DFT results

r²SCAN predicts that Rb2HgZn3F12 [P21/m] has an electrons per atom (filled shells, Rb 4p) of 6.0, a band centre from the Fermi level (filled shells, Rb 4p) of -7.74 eV, an electrons per atom (filled shells, Hg 5d) of 9.7, a band centre from the Fermi level (filled shells, Hg 5d) of -4.80 eV, an electrons per atom (filled shells, Zn 3d) of 9.8 and a band centre from the Fermi level (filled shells, Zn 3d) of -3.95 eV. r²SCAN gives Ti2NiAl3 [P63/mmc, hexagonal] a mean Bader basin volume (Ti) of 12.5 Å³, a mean Bader basin volume (Ni) of 24.2 Å³ and a mean Bader basin volume (Al) of 13.3 Å³. r²SCAN gives Ta6AlGe [Pm-3, cubic] an energy of formation of -0.2 eV/atom. r2SCAN+rVV10 predicts that alpha-ZrI2 [P21/m] has a hole density of states mass of 1.3 m_e, an effective density of valence states at 300 K of 3.8e+19 per cm³ and a distance to the next valence band of 0.20 eV.